Computed values

crystal	space group	system	method	remark	result	measured
Nb3CN2	P-6m2	(11-20) surface, 6.0 Å film	MACE-MPA-0 (machine-learned potential)	-	specific surface energy 2.16 J m⁻²	-
3R-WS$_{2}$	-	-	DFT (LDA)	-	calculated band gap E$_{g}$ 0.96 eV	optical gap 2.07 eV (3R)
LuAlO$_{3}$	Imma	-	DFT-PBEsol	-	direction-averaged optical dielectric constant 4.225; directionally averaged long-wavelength refractive index 2.055	LuAlO3 (Pnma): refractive index 1.94 (single crystal, at 365 nm, Ce-activated)
Ni2AsSb	P-6m2	neutral As vacancy, 32-atom cell	WC	-	mean density of states in a window of roughly ±0.4 eV centred on E$_{F}$ 0.588 states/eV per atom	-
Mg4SnGe	P4/mmm	-	DFT-PBEsol	-	a-axis length 4.620 Å; lattice parameter c 6.583 Å	-
GeTe	Pnma	-	DFT-PBE	-	calculated band gap E$_{g}$ 0.53 eV	GeTe (R3m): optical gap 0.8 eV (crystalline, approximate absorption edge, probably Burstein-shifted above the true gap)
AuAlGa	F$\bar{4}$3m	(110) surface plane, 6.4-Å-thick slab	r2SCAN+D3(BJ)	doubtful: it includes the strain energy of another functional's geometry	specific surface energy 1.32 J m⁻²	-
LiAlS$_{2}$	I$\bar{4}$2d	-	PET-OMAD-S (machine-learned potential)	-	elastic stiffness constant C$_{44}$ 32.57 GPa; frequency of the highest optical mode at Γ in the computed cell 429.5 cm^-1; VRH Poisson's ratio 0.297; longitudinal sound velocity v$_{l}$ (polycrystalline) 5.981 km s⁻¹; polycrystalline shear wave velocity 3.212 km s⁻¹; elastic-constant Debye temperature T$_{D}$ 396.5 K	-
Pt10PbSnSi2	Pmmm	neutral Sn-on-Si antisite, 28-atom cell	DFT-PBEsol	-	mean density of states in a window of roughly ±0.4 eV centred on E$_{F}$ 0.212 states/eV per atom	-
wurtzite CdTe	P63mc	-	DFT (LDA)	doubtful: it includes the strain energy of another functional's geometry	formation energy -0.37 eV per atom	CdTe (zincblende, F-43m): formation enthalpy -22.1 kcal/mol
Si2CO6	C2	-	DFT (LDA)	-	bulk elastic modulus 84 GPa	-
AgF$_{2}$	P2$_{1}$/c	-	PBE+D3(BJ)	-	a-axis length 3.744 Å; length of lattice vector b 5.180 Å; lattice parameter c 5.873 Å; density 5.263 g/cm³; ⟨d$_{NN}$⟩ 2.093 Å; β angle of the conventional unit cell 126.1 degrees	AgF2 (Pbca): density 5.942 g/cm³ (293 K)
In$_{2}$Sb$_{2}$S$_{3}$Te$_{3}$	Cm	two-dimensional (2D) nanosheet, 1-layer	PBE0@PBE	doubtful	electron affinity χ 4.40 eV	-
MgAg6Zn	P4/mmm	Al substituting for Mg, 1 in 4	DFT (LDA)	-	mean density of states in a window of roughly ±0.4 eV centred on E$_{F}$ 0.276 states/eV per atom	-
AlBN$_{2}$	P3m1	substitutional magnesium on the aluminum site (MgAl), site fraction 1/9	DFT (LDA)	-	calculated maximum bandgap in the neighbourhood of the Fermi energy 3.993 eV; calculated electronic gap between occupied and empty levels 0.000 eV	-
SnGeSiN4	Imma	Sb substituting for Ge, 1 in 4	rSCAN	doubtful: it includes the strain energy of another functional's geometry	substitutional energy 2.87 eV	-